Formula, Case, Theory, Remark, "Ionisation energy change ΔIE from the bare film (bulk band-edge reference, two-face average) [eV]"
unsupported 2-cation-layer (111) slab cleaved from ferroelectric o-HfO2 (Pca21), "polar axis: c, adsorbed H2O: 4 per face, cell area: 45 Å²", one-shot HSE06 on r²SCAN+rVV10 orbitals and geometries, not checked against measurements; some molecules are loosely bound and turn easily; sensitive to the arrangement of H, -1.47
unsupported 3-cation-layer (111) slab cleaved from ferroelectric o-ZrO2 (Pca21), "polar along c, each face carrying 4 × 2 F in place of 4 O per 46 Å²", one-shot HSE06 on r²SCAN+rVV10 orbitals and geometries, not checked against measurements; it may have no barrier to the lower form; only metastable, 2.23
unsupported 8-cation-layer (101) slab cleaved from ferroelectric o-Hf0.5Zr0.5O2 (Pca21), "polar c axis, alternating Hf/Zr planes, 3 × (O → NH) per 37 Å² surface cell on each side", one-shot HSE06 on r²SCAN+rVV10 orbitals and geometries, not checked against measurements; it may have no barrier to the lower form; sensitive to the arrangement of H; only metastable, -0.63